Calculated properties

Compound  Space group  Case  Theory  Remark  Calculated energy band gap [eV]  measured
Cu2LaSi2Y  -  thin (11-20)-oriented layer, about 8 Å thick (on the ordered crystal's own axes), with Ag for the outermost Cu  PBEsol  -  0.00  -
ClSbSe  R-3m  2D sheet, 3 layers  HSE12+SOC  -  1.62  -
(100) Ni6S2Si surface  I4mm  3.5 Å film  HSE06  -  0.00  -
(0001) Cu3In2 surface  P-3m1  21.5 Å film  HSE06  -  0.00  -
(11-20) SeZn surface  R3m  6.0 Å film  HSEsol  -  3.10  bulk SeZn (zincblende, F-43m): band gap 2.7 eV (298 K)
BiGaTe2  R-3m  -  HISS  -  0.49  -
(10-10) As2BiY3 surface  P-3m1  7.2 Å film  HSE06  -  0.59  -
HfP2O6F2  P-3m1  sheet, 1 layer  LDA  -  4.84  -
(110) RhZn surface  Pm-3m  14.7 Å film  PBEsol+DMFT  -  0.00  -
InMgZn  -  thin (11-20)-oriented layer, about 9 Å thick  PBEsol  -  0.00  -
(100) AgBaGa3 surface  I4mm  4.5 Å film  HSE06  -  0.00  -
(001) Ru2Si surface  C2/m  10.8 Å film  HSE06  -  0.00  -
(100) CuIn2PSe2 surface  I-4m2  10.3 Å film  LDA  doubtful: the gap is so narrow that the bands may be crossed or inverted  0.04  -
Ba2PtAuAl4  Amm2  (010) surface, 4.3 Å film  HSE06  -  0.00  -
(110) ordered Ta0.5Nb0.5Ge2 surface  C2/m  9.4 Å film  HSE12+SOC  -  0.00  -
(100) HfNNb2 surface  P4/nmm  8.1 Å film  HSE06  -  0.00  -
(11-20) BGa4P4Sb surface  R3m  7.6 Å film  HISS  -  1.25  -
Co6V7  R-3m  -  HSE06  -  0.00  -
CrNi5Zn4  P4/mmm  (110) surface, 7.3 Å film  HSEsol  -  0.00  -
(100) PtSi2 surface  Pnnm  11.3 Å film  HSE06  -  0.00  -
(11-20) Cl6CsMgTl surface  P312  6.6 Å film  LDA  -  1.79  -
SrAu6Si  R-3m  (10-10) surface, 7.7 Å film  r²SCAN+rVV10  -  0.00  -
(110) AuS4V2 surface  Imm2  9.2 Å film  HSE06  -  0.00  -
Mg5Sb  Cmmm  -  r²SCAN  -  0.00  -